r²SCAN gives the yttrium iridium gallium silicide YIr2GaSi (P4/nmm) an EFG Vzz (Si) of -2.38 ×10²¹ V/m² and a Si-site field-gradient asymmetry parameter of 0.00.
r²SCAN predicts that the strontium nickel germanide SrNiGe (Pnma) has an elastic modulus c44 of 35.4 GPa, an elastic modulus c55 of 27.2 GPa and an elastic modulus c66 of 13.0 GPa.
r2SCAN+rVV10 gives Al3Te4 (R-3m) a 3p orbital population per Al atom (occupied states) of 1.9, a 5s orbital population per Te atom (occupied states) of 1.7, a normalized first moment of the occupied Te 5s projected density of states about EF of -11.67 eV, a 5p orbital population per Te atom (occupied states) of 4.3 and a normalized first moment of the occupied Te 5p projected density of states about EF of -3.35 eV.
r²SCAN predicts that intermetallic Ba3CaMg8 (R3m) has an ε2 at 3 eV excluding the intraband (Drude) term of 6.7 and an ε2 at 5 eV excluding the intraband (Drude) term of 1.7.